formula & theory & remark & result \\
\hline
Fe/1T-HfS2 monolayer (single adatom) & r²SCAN+rVV10 & - & minimum adatom–S distance in the ground-state adsorption geometry 2.22 Å; adatom z coordinate at its ground-state site, with the clean surface's topmost atom at z = 0 0.53 Å; Bader charge at the preferred adsorption site 0.56 e; adatom local spin magnetic moment, magnitude, by Hirshfeld analysis at the energetically most favourable site 2.46 Bohr magnetons \\
Pb/1T-PtS2 monolayer (single adatom) & r²SCAN+rVV10 & may depend on the cell and k-mesh & minimum adatom–S distance at the TS of the lowest-barrier hop 2.73 Å; adatom height at the transition state of the easiest hop, relative to the clean surface's outermost atom 1.97 Å; Bader charge at the transition state of the lowest-barrier hop 0.85 e; adatom spin moment magnitude (Hirshfeld) at the lowest-barrier hopping saddle point 0.30 Bohr magnetons \\
Zn/1T-ZrS2 monolayer (single adatom) & r²SCAN+rVV10 & may depend on the cell and k-mesh & minimum adatom–S distance in the ground-state adsorption geometry 2.23 Å; adatom z coordinate at its ground-state site, with the clean surface's topmost atom at z = 0 0.74 Å; Bader charge at the preferred adsorption site 0.94 e; adatom local spin magnetic moment, magnitude, by Hirshfeld analysis at the energetically most favourable site 0.03 Bohr magnetons \\
lone Ag adatom on biaxially stretched single-layer WS2 (3% tensile strain) & r²SCAN+rVV10 & - & minimum adatom–S distance at the TS of the lowest-barrier hop 2.69 Å; adatom height at the transition state of the easiest hop, relative to the clean surface's outermost atom 2.11 Å; Bader charge at the transition state of the lowest-barrier hop 0.19 e; adatom spin moment magnitude (Hirshfeld) at the lowest-barrier hopping saddle point 0.56 Bohr magnetons \\